Simulation summary

Within r2SCAN+rVV10, Nb₃Si₂ [P4/mbm, no. 127] is found to have an elongation of the equilibrium shape of 1, a flatness of the equilibrium shape of 1.01, a share of the equilibrium shape on its main form of face of 46 %, a mean surface energy of the equilibrium shape of 2.486 J/m², a formation energy of a 5 nm particle of -0.412 eV per atom and a sphericity of the equilibrium shape of 0.96. Within r2SCAN+rVV10, CuGa2AsSe2 [I-4m2] is found to have an elongation of the equilibrium shape of 1, a flatness of the equilibrium shape of 1.42, a share of the equilibrium shape on its main form of face of 50 %, a mean surface energy of the equilibrium shape of 0.63 J/m², a formation energy of a 5 nm particle of -0.393 eV per atom and a sphericity of the equilibrium shape of 0.90. Within r2SCAN+U, Cu₂CdO₄ [I4₁/a, no. 88] is found to have an elongation of the equilibrium shape of 1.16, a flatness of the equilibrium shape of 1, a share of the equilibrium shape on its main form of face of 32 %, a mean surface energy of the equilibrium shape of 1.38 J/m², a formation energy of a 5 nm particle of -0.731 eV per atom and a share of the equilibrium shape on {001} of 4.6 %. V₅Ge [Cmmm, no. 65] was studied in r²SCAN, where its elongation of the equilibrium shape equals 1.07, its flatness of the equilibrium shape equals 1.06, its share of the equilibrium shape on its main form of face equals 35 %, its mean surface energy of the equilibrium shape equals 2.464 J/m², its formation energy of a 5 nm particle equals 0.044 eV per atom and its sphericity of the equilibrium shape equals 0.94. Within r2SCAN+rVV10, La₂Mg₅Ag₃ [Cmc2₁, no. 36] is found to have an elongation of the equilibrium shape of 1.03, a flatness of the equilibrium shape of 1.03, a share of the equilibrium shape on its main form of face of 24 %, a mean surface energy of the equilibrium shape of 1.006 J/m², a formation energy of a 5 nm particle of 0.009 eV per atom and a sphericity of the equilibrium shape of 0.97. Within r2SCAN+rVV10, Y3AsTe2 [I4/mmm] is found to have an elongation of the equilibrium shape of 1, a flatness of the equilibrium shape of 1.57, a share of the equilibrium shape on its main form of face of 56 %, a mean surface energy of the equilibrium shape of 0.55 J/m², a formation energy of a 5 nm particle of -1.532 eV per atom and a sphericity of the equilibrium shape of 0.79. Within r2SCAN+rVV10, ordered ZnSn₀.₅Si₀.₅As₂ [I4̄, no. 82] is found to have an elongation of the equilibrium shape of 1.04, a flatness of the equilibrium shape of 1, a share of the equilibrium shape on its main form of face of 38 %, a mean surface energy of the equilibrium shape of 0.89 J/m², a formation energy of a 5 nm particle of -0.090 eV per atom and a sphericity of the equilibrium shape of 0.96. Within r2SCAN+rVV10, Y₅Ir₂O₁₂ [C2/m, no. 12] is found to have an elongation of the equilibrium shape of 1.14, a flatness of the equilibrium shape of 1.18, a share of the equilibrium shape on its main form of face of 41 %, a mean surface energy of the equilibrium shape of 1.446 J/m², a formation energy of a 5 nm particle of -2.765 eV per atom and a sphericity of the equilibrium shape of 0.91. Hf11N12 [P-1] was studied in r²SCAN, where its elongation of the equilibrium shape equals 1.03, its flatness of the equilibrium shape equals 1.11, its share of the equilibrium shape on its main form of face equals 36 %, its mean surface energy of the equilibrium shape equals 1.638 J/m², its formation energy of a 5 nm particle equals -1.766 eV per atom and its sphericity of the equilibrium shape equals 0.82. Within r²SCAN, DyPt₂Si₂ [P4/nmm, no. 129] is found to have an elongation of the equilibrium shape of 1.07, a flatness of the equilibrium shape of 1, a share of the equilibrium shape on its main form of face of 48 %, a mean surface energy of the equilibrium shape of 1.38 J/m², a formation energy of a 5 nm particle of -0.988 eV per atom and a sphericity of the equilibrium shape of 0.95. Ga5As3Te3 [Cm] was studied in r2SCAN+rVV10, where its elongation of the equilibrium shape equals 1.04. YTe₂ [P4/nmm, no. 129] was studied in r2SCAN+rVV10, where its elongation of the equilibrium shape equals 1.15, its flatness of the equilibrium shape equals 1, its mean surface energy of the equilibrium shape equals 0.474 J/m², its formation energy of a 5 nm particle equals -1.264 eV per atom and its sphericity of the equilibrium shape equals 0.91. Within r2SCAN+rVV10, Ag₂Au₃ [P4/m, no. 83] is found to have an elongation of the equilibrium shape of 1.01, a flatness of the equilibrium shape of 1, a mean surface energy of the equilibrium shape of 1.281 J/m², a formation energy of a 5 nm particle of 0.105 eV per atom and a sphericity of the equilibrium shape of 0.94. Within r²SCAN, Ti4P3 [I-43d] is found to have an elongation of the equilibrium shape of 1, a flatness of the equilibrium shape of 1, a mean surface energy of the equilibrium shape of 1.61 J/m², a formation energy of a 5 nm particle of -1.065 eV per atom and a sphericity of the equilibrium shape of 0.97. CaMg₃O₄ [Cmmm, no. 65] was studied in r²SCAN, where its elongation of the equilibrium shape equals 1.08, its flatness of the equilibrium shape equals 1.003, its share of the equilibrium shape on its main form of face equals 68 %, its mean surface energy of the equilibrium shape equals 0.86 J/m², its formation energy of a 5 nm particle equals -2.854 eV per atom and its sphericity of the equilibrium shape equals 0.81. Ba4PtO6 [R-3c] was studied in r2SCAN+rVV10, where its elongation of the equilibrium shape equals 1.3, its flatness of the equilibrium shape equals 1, its share of the equilibrium shape on its main form of face equals 47 %, its mean surface energy of the equilibrium shape equals 0.99 J/m², its formation energy of a 5 nm particle equals -2.300 eV per atom and its sphericity of the equilibrium shape equals 0.93. Al₂(CN₂)₃ [R3̄c, no. 167] was studied in r2SCAN+rVV10, where its elongation of the equilibrium shape equals 2.11, its flatness of the equilibrium shape equals 1, its share of the equilibrium shape on its main form of face equals 80 %, its mean surface energy of the equilibrium shape equals 0.74 J/m², its formation energy of a 5 nm particle equals -0.495 eV per atom and its sphericity of the equilibrium shape equals 0.798. Within r2SCAN+rVV10, LiMgGa2 [I4/mmm] is found to have an elongation of the equilibrium shape of 1.14, a flatness of the equilibrium shape of 1, a mean surface energy of the equilibrium shape of 0.844 J/m², a formation energy of a 5 nm particle of -0.111 eV per atom and a sphericity of the equilibrium shape of 0.93. Zr₃OsO [Cmcm, no. 63] was studied in r²SCAN, where its elongation of the equilibrium shape equals 1.03, its flatness of the equilibrium shape equals 1.2, its share of the equilibrium shape on its main form of face equals 22 %, its mean surface energy of the equilibrium shape equals 1.789 J/m², its formation energy of a 5 nm particle equals -1.181 eV per atom and its sphericity of the equilibrium shape equals 0.94. Within r²SCAN, Ba2Ir3O8 [R-3m] is found to have an elongation of the equilibrium shape of 1, a flatness of the equilibrium shape of 1.37, a mean surface energy of the equilibrium shape of 0.799 J/m², a formation energy of a 5 nm particle of -1.446 eV per atom and a sphericity of the equilibrium shape of 0.92. Within r²SCAN, YAu [Cmcm, no. 63] is found to have an elongation of the equilibrium shape of 1.06, a flatness of the equilibrium shape of 1.106, a share of the equilibrium shape on its main form of face of 45 %, a mean surface energy of the equilibrium shape of 1.12 J/m², a formation energy of a 5 nm particle of -0.743 eV per atom and a sphericity of the equilibrium shape of 0.93. Within r²SCAN, Mn₃Ga₂O₈ [C2/m, no. 12] is found to have an elongation of the equilibrium shape of 1.11, a flatness of the equilibrium shape of 1.337, a share of the equilibrium shape on its main form of face of 33 %, a mean surface energy of the equilibrium shape of 1.11 J/m², a formation energy of a 5 nm particle of -1.950 eV per atom and a sphericity of the equilibrium shape of 0.91. CrWO₄ [Cmmm, no. 65] was studied in r²SCAN, where its elongation of the equilibrium shape equals 1.3, its flatness of the equilibrium shape equals 1.08, its share of the equilibrium shape on its main form of face equals 42 %, its mean surface energy of the equilibrium shape equals 1.152 J/m², its formation energy of a 5 nm particle equals -2.207 eV per atom and its sphericity of the equilibrium shape equals 0.91. Ti₈W₂Ir [C2/m, no. 12] was studied in r²SCAN, where its elongation of the equilibrium shape equals 1.1, its flatness of the equilibrium shape equals 1.06, its share of the equilibrium shape on its main form of face equals 16.1 %, its mean surface energy of the equilibrium shape equals 2.25 J/m² and its formation energy of a 5 nm particle equals 0.066 eV per atom. TlSc₄S₆ [Cmcm, no. 63] was studied in r2SCAN+rVV10, where its elongation of the equilibrium shape equals 1.09, its flatness of the equilibrium shape equals 1.021, its mean surface energy of the equilibrium shape equals 0.65 J/m², its formation energy of a 5 nm particle equals -1.819 eV per atom and its sphericity of the equilibrium shape equals 0.89. Y₃Si₅ [Fdd2, no. 43] was studied in r²SCAN, where its elongation of the equilibrium shape equals 1.01, its flatness of the equilibrium shape equals 1.13, its share of the equilibrium shape on its main form of face equals 30 %, its mean surface energy of the equilibrium shape equals 1.07 J/m², its formation energy of a 5 nm particle equals -0.548 eV per atom and its sphericity of the equilibrium shape equals 0.95. Within r²SCAN, Y₂Zr₅Ir₃ [Cmc2₁, no. 36] is found to have an elongation of the equilibrium shape of 1.01, a flatness of the equilibrium shape of 1.15, a share of the equilibrium shape on its main form of face of 21 %, a mean surface energy of the equilibrium shape of 1.588 J/m², a formation energy of a 5 nm particle of -0.416 eV per atom and a sphericity of the equilibrium shape of 0.95. α-lithium aluminate was studied in r²SCAN, where its elongation of the equilibrium shape equals 1, its flatness of the equilibrium shape equals 1.09, its share of the equilibrium shape on its main form of face equals 86 %, its mean surface energy of the equilibrium shape equals 1.14 J/m², its formation energy of a 5 nm particle equals -2.886 eV per atom and its sphericity of the equilibrium shape equals 0.835. pyroxene CaMnGe₂O₆ was studied in r2SCAN+U, where its elongation of the equilibrium shape equals 1.21, its flatness of the equilibrium shape equals 1.212, its share of the equilibrium shape on its main form of face equals 54 %, its mean surface energy of the equilibrium shape equals 0.85 J/m², its formation energy of a 5 nm particle equals -2.233 eV per atom and its sphericity of the equilibrium shape equals 0.87. Hf₃Si₂ [P4/mbm, no. 127] was studied in r²SCAN, where its elongation of the equilibrium shape equals 1, its flatness of the equilibrium shape equals 1.02, its mean surface energy of the equilibrium shape equals 2.18 J/m², its formation energy of a 5 nm particle equals -0.539 eV per atom and its sphericity of the equilibrium shape equals 0.96. Ba₆AgIn₃ [P2₁/m, no. 11] was studied in r2SCAN+rVV10, where its elongation of the equilibrium shape equals 1.04, its flatness of the equilibrium shape equals 1.045, its share of the equilibrium shape on its main form of face equals 18 %, its mean surface energy of the equilibrium shape equals 0.55 J/m², its formation energy of a 5 nm particle equals -0.228 eV per atom and its sphericity of the equilibrium shape equals 0.96. NdSbSe [P4/nmm, no. 129] was studied in r2SCAN+rVV10, where its elongation of the equilibrium shape equals 1, its flatness of the equilibrium shape equals 1.002, its share of the equilibrium shape on its main form of face equals 48 %, its mean surface energy of the equilibrium shape equals 0.75 J/m², its formation energy of a 5 nm particle equals -1.490 eV per atom and its sphericity of the equilibrium shape equals 0.93.